DFT results

At the PBEsol+D3 level, Ga2SbAs (P4mm, No. 99) (remark: doubtful) shows a density of states within about 0.2 eV of the Fermi energy of 0.235 states/eV per atom and a mean magnitude of the group velocity on the Fermi surface of 5.364 10⁵ m/s.
At the DFT-r2SCAN level, the (010) surface of SnInAg2 (P2_1/m, No. 11) (9.8 Å thin film) shows a density of states within about 0.2 eV of the Fermi energy of 0.363 states/eV per atom.
At the DFT-PBE level, the (110) surface of B2 NiAl (Pm-3m) (12.3 Å film) shows a density of states within about 0.2 eV of the Fermi energy of 0.466 states/eV per atom.
At the DFT-PBE level, the (110) surface of IrO2 (Pa-3) (3.4 Å film) shows a density of states within about 0.2 eV of the Fermi energy of 0.321 states/eV per atom.